Calculated properties

- Rh₄Pd (Immm), (001) surface plane, slab thickness = 20.2 Å: HSE06 E_vac − EF 4.60 eV
- BeCdSn2As4 (I-4), (100) surface, 14.5 Å film: HSE06 electron affinity χ 3.69 eV
- Ba2ZrTaO6 (Fm-3m): PBEsol density of electronic states g(E) within roughly 0.4 eV on either side of the Fermi level 0.187 states/eV per atom, G_VRH 92.75 GPa, Young's modulus (Voigt–Reuss–Hill average) 236.9 GPa, elastic constant C11 350.9 GPa, elastic constant C12 90.71 GPa, elastic constant C44 73.76 GPa
- Y3As2Bi (P-3m1), (10-10) surface, 14.3 Å film: r²SCAN surface energy σ 1.60 J m-2
- Hf₂Au₃ (I4/mmm), (110) surface plane, slab thickness = 9.8 Å: GAM (remark: doubtful: it includes the strain energy of another functional's geometry) surface energy σ 1.41 J m-2
- Ba₂Mn₂Rh₂As₃P (C2): PET-OMat-S (machine-learned potential) V/N 21.1 Å^3/atom
- ThP₂S₆ (P4₂/m), (101) surface plane, slab thickness = 11.3 Å: HSE06 electron affinity χ 4.00 eV
- Fe₃PtB₄ (Imm2): PBEsol lattice parameter a 3.012 Å, unit-cell edge length b 2.983 Å, cell length c 15.13 Å, crystal density 9.914 g/cm^3, average nearest-neighbor distance ⟨dNN⟩ 1.975 Å, mean nearest-neighbour (NN) distance of platinum for a coordination number of 7 2.272 Å
- CsIrS₂ (P6₃/mmc), (11-20) surface plane, slab thickness = 9.4 Å: r²SCAN E_vac − E_VBM 2.91 eV
- Mo2SeTe3 (Cm), sheet, 1 layer: v2-sregTM (remark: doubtful) electron affinity χ 4.09 eV
- Ba₂S (P4/nmm), neutral interstitial sulfur, calculated in a cell of 24 atoms: HLE17 density of electronic states g(E) within roughly 0.4 eV on either side of the Fermi level 0.803 states/eV per atom
- Hf₂TiMoN₂ (Amm2), (010) surface plane, slab thickness = 3.7 Å: TM density of electronic states g(E) within roughly 0.2 eV on either side of the Fermi level 1.029 states/eV per atom
- Sc₃Cu₄Si₂ (P-62m): MACE-MPA-0 (machine-learned potential) compression modulus 105 GPa
- RbCaH₃ (Pm-3m), yttrium replacing calcium, doped with 12.5% yttrium: AM05 (remark: doubtful) net spin magnetic moment per cell 0.324 μB, maximum local spin moment 0.104 μB
- CsKC₂ (Pnma): HSE06 calculated Eg^dir 4.796 eV
- Y₂NbVO₈ (I-4m2): PET-MAD-S 1.6 (machine-learned potential) V/N 13.9 Å^3/atom